| crystal | symmetry | system | functional | remark | result |
|---|---|---|---|---|---|
| single W atom adsorbed on Cu(111) at a biaxial strain of −3% | - | - | RPBE | the same calculation in r2SCAN+rVV10 missed its lab check on metal adatoms | Eb of the adatom relative to the free atom (negative = bound) -2.534 eV |
| a-GaZnO (Ga:Zn = 1:2) | - | Ga atom (neighbours O at 1.82, 1.84 and 1.88 Å; nearest metal Zn at 3.02 Å; 1.88 Å from the defect) with the most spin in its sphere at an O vacancy holding one H (charge 0; as H on metal; the missing O was bonded to 1 Ga and 2 Zn; nearest metals Zn at 1.7 Å, Ga at 1.9 Å, Zn at 2.3 Å, Zn at 3.2 Å and Zn at 3.4 Å) | HSE06 on r²SCAN geometries | not checked against measurements; a learned potential made the glass; it may ionize in a larger cell; this method's Ga and In couplings were 30 to 70% too small in two measured radicals; the isotropic part lacks core polarization; this form is never the stable one in HSE06 | Ga-69 isotropic HFCC 2075 MHz; principal hyperfine parameter Aii(⁶⁹Ga), smallest by absolute value 2000 MHz; principal value of A(⁶⁹Ga) with the second-largest magnitude 2001 MHz; largest-magnitude principal value of the ⁶⁹Ga hyperfine tensor 2222 MHz |
| one Cs atom on free-standing monolayer h-BN with a six-atom hole (one ring) | - | saddle-point geometry for through-sheet diffusion | r²SCAN+rVV10 | - | vertical distance from the sheet midplane 0.03 Å; Bader effective charge of Cs, positive for electron loss 0.82 e; Hirshfeld spin moment of Cs 0.12 μB; net magnetic moment (spin) 1 μB; d_min(Cs–N) 2.87 Å; d_min(Cs–B) 3.03 Å |
| polar orthorhombic (Pca21) Hf0.5Zr0.5O2 with N on 3.12% of the anion sites and compensating vacancies on 1.56% of the O sites | - | (001) film at -2% biaxial strain, one quasi-random Hf16Zr16O61N2 cell, single domain, axis 1 the long one and 3 along the polarization as counted from fluorite | r2SCAN | not checked against measurements | piezoelectric coefficient e31 -0.75 C m⁻²; piezoelectric coefficient e32 -1.47 C m⁻²; piezoelectric coefficient e15 -0.01 C m⁻²; piezoelectric coefficient e24 0.78 C m⁻² |
| the reaction CH3CH2I* → CH2CH2I* + H* on Ru(0001) precovered with 1.3 dmbd per nm² | - | 1.59 nm² cell, dmbd: 2,3-dimethylbutadiene | r²SCAN+rVV10//rev-vdW-DF2 | the same calculation in rev-vdW-DF2 missed its lab check on clean surfaces' barriers; any barrier to entering the layer is left out; a reactant or product has no intact minimum; further bonds break past the saddle | apparent activation barrier, referenced to the gas-phase reactant -1.28 eV |
| reaction in which aqueous H2O2 retains its O–O bond while splitting the Hf–N bond of a HfF3-NHHf(OH)3 cluster mimicking an oxidized hafnium nitride surface | - | plus 3 explicit H2O, etchant conc. 1 M, route beginning with attachment of the incoming group to the metal | ωB97M-V/SMD//B3LYP-D4 | this method missed its lab check; includes the metal's uptake of water; the metal may hold too few waters; forms with a further bridge, which can be much lower, were left out | relative electronic energy of the pre-reactive complex (separated reactants set to zero) -267.7 kJ/mol; electronic energy change from the separated reactants to the first transition state (forming the Hf-O bond) -243.2 kJ/mol; electronic energy of INT1 (scissile bond intact, new group other than water bound to the metal) relative to the isolated reactants -269.4 kJ/mol; electronic energy of TS2 (H transfer) relative to the separated reactants -264.8 kJ/mol; electronic energy change from separated reactants to the second intermediate, in which the metal has gained a ligand other than water and the bond is still intact -291.1 kJ/mol; electronic energy of TS3 (Hf-N bond cleavage) relative to the separated reactants -212.5 kJ/mol |
| post-reactive complex in the gas-phase reaction of PtF6 with HCl to give PtClF5 and HF | - | multiplicity = 3 | r²SCAN-D4//ωB97X-D3(BJ) | not checked against measurements; strong spin-orbit coupling is left out | ΔH(298 K) relative to separated reactants -76.1 kJ/mol |
| suspended 6-cation-layer-thick TiO2 membrane cut parallel to the (101) plane of anatase (I41/amd) | - | In-doped on Ti sites in a 2×1 cell, 2 In and 1 O vacancy per 39 Å² cell, bare, dopants in the middle layers | r²SCAN+rVV10 | not checked against measurements | solution energy (taking up bixbyite In2O3 and giving off rutile TiO2) 1.449 eV per In; absolute difference in vacuum-level step between the doped and undoped films 0.03 eV |
| the transition state of the gas-phase protolysis RhF6 + HCOOH → Rh(HCOO)F5 + HF | - | quartet path, step 1 of 3 | ωB97X-D3(BJ) | - | imaginary frequency ν‡ (absolute value) 125 cm^-1; F–O bond length (additional bond between the reactants) 2.04 Å; bond order (Mayer) of the additional F···O bonding interaction between the reactants 0.31; overall charge on the first reactant's atoms by Hirshfeld (stockholder) partitioning -0.26 e; net unpaired spin population on the atoms from the first reactant 2.75 |
| free-standing GeO2 in the rutile structure (P42/mnm, (110) slab, thickness = 6 cation layers) | - | 2×1 cell, bare, 2 Y on Ge sites and 1 O vacancy per 36 Å² cell, dopants in the outermost cation layer | r²SCAN on r²SCAN+rVV10 geometries | not checked against measurements | solution energy (taking up bixbyite Y2O3 and giving off rutile GeO2) -0.032 eV per Y; dopant-induced shift in the vacuum-level step ΔE_vac (dopant side minus far side) -0.60 eV |
| wurtzite AlN | P63mc | Be on Al's site next to Si on Al's site, charge +1, spin 1/2, about Cs symmetry, nucleus: N with 4 Al at 1.89 to 1.90 Å, 2.89 Å from the atom with the most spin, mean of 2 alike | HSE06 | - | nitrogen-14 hyperfine interaction tensor eigenvalue closest to zero 1.00 MHz; nitrogen-14 hyperfine interaction tensor eigenvalue with the middle absolute value 1.04 MHz; A(¹⁴N) principal value (largest in magnitude) 8.46 MHz; core spin-polarisation contribution to the ¹⁴N Fermi contact term -2.31 MHz |
| titanium nitride (TiN) | Fm-3m, No. 225 | atomic O adsorbate on the (100)-oriented surface, unreconstructed vicinal (501) surface, step along [010], 10.5 Å terraces, one O per 8.4 Å of step, O at the step bonded to 1 terrace N, 1 terrace Ti and 1 step-edge Ti | PBEsol | not checked against measurements; on a coarse k-mesh; may be a saddle | energy relative to the most stable step site 3.48 eV |